Simulation summary

Calculations on HgCu$_2$SiS$_3$Se (Cm) with HSE12s+SOC yield a CBM effective mass of 0.20 mₑ.

With PBEsol, we obtain for Ti$_2$Mg$_2$SrO$_7$ (Cm) (remark: doubtful) a CBM effective mass of 1.12 mₑ.

With PBEsol, we obtain for Zn2CdHgTe3Se (Cm) a CBM effective mass of 0.04 mₑ.

Calculations on Mg2NbN3 (C2/c) with TPSS yield a CBM effective mass of 0.61 mₑ.

Calculations on YLa$_5$C$_3$Se$_3$ (Cm) with HSEsol yield a CBM effective mass of 0.34 mₑ.

With PBEsol, we obtain for Ca2MgS3 (P-3m1) a CBM effective mass of 0.43 mₑ.

Calculations on GaAgSTe (Cc) with LDA yield a CBM effective mass of 0.06 mₑ.

Calculations on Sc$_4$Sr$_2$S$_5$O$_3$ (Amm2) with PBEsol yield a CBM effective mass of 0.59 mₑ.

Calculations on InSc$_2$YN$_4$ (Imma) with PBEsol yield a CBM effective mass of 0.26 mₑ.

Calculations on HgAg$_2$GeTeS$_3$ (P1) with LDA yield a CBM effective mass of 0.08 mₑ.

With r²SCAN+D4, we obtain for Bi2SeSCl2 (Pmc21) a CBM effective mass of 0.57 mₑ.

With PBEsol, we obtain for AlGaMgSe$_2$Te$_2$ (C2) (remark: doubtful) a CBM effective mass of 0.27 mₑ.

With r²SCAN, we obtain for V$_4$Ni$_3$CuO$_{14}$ (P1) (remark: doubtful) a CBM effective mass of 7.46 mₑ.

Calculations on CdMg$_2$CaTe$_3$Se (Immm) with rMS-RPBEl yield a CBM effective mass of 0.25 mₑ.

With r²SCAN+SOC, we obtain for Cu2CdSiS4 (I-42m) a CBM effective mass of 0.21 mₑ.

With PBEsol, we obtain for BiMg$_2$SbN$_4$ (Pmn2$_1$) a CBM effective mass of 0.58 mₑ.